Calculated properties

At the HSE06 ΔSCF on r2SCAN geometries level, a hydrogen–nitrogen defect pair (Hᵢ–Nᵢ) in m-HfO₂ (charge 0, atom: Hf with 7 O at 2.11 to 2.25 Å and 1 N at 2.20 Å, 2.2 Å from the defect) (remark: such values missed their lab check, which had only other elements; the frozen core may make Hf's shifts 10 to 20% too large) shows a Hf 4f binding energy shift with respect to the pristine bulk of 0.02 eV.
At the HSE06 ΔSCF level, a Hf atom (bonded to 7 O at 2.02 to 2.34 Å; 4.0 Å into the orthorhombic HfO2 from the interface) in a stack of layer of (100)-oriented o-HfO₂ with an amorphous SiO₂ underlayer (remark: atoms' shifts narrowly missed their lab check; one small model of the interface; the frozen core made Hf's shifts 21% too large in test molecules) shows a shift in hafnium 4f binding energy from the average for atoms inside the orthorhombic-phase HfO₂ of -0.07 eV.